DFT results

triclinic Sc2InGaO6 (P1, no. 1), P1 order with 50% unlike pairs | vdW-DF-cx (remark: doubtful: it includes the strain energy of another functional's geometry) | energy relative to the Cm order with 29% unlike pairs -1.329 meV/atom